{"compound": "Al4NP2As", "space_group": "P3m1, no. 156", "method": "SG4", "V/N [Å3/atom]": 18}
{"compound": "Al2La2SrGe4", "space_group": "P1, no. 1", "system": "Cm order", "method": "PET-MAD-S 1.6 (machine-learned potential)", "V/N [Å3/atom]": 24}
{"compound": "SnCuIn2", "space_group": "Fm-3m, no. 225", "system": "at 4 GPa", "method": "optB88-vdW", "V/N [Å3/atom]": 22}
{"compound": "Mo4AlGeC2", "space_group": "P-6m2", "system": "-1.2% biaxial strain in the (10-10) plane", "method": "PET-OMat-S (machine-learned potential)", "V/N [Å3/atom]": 13}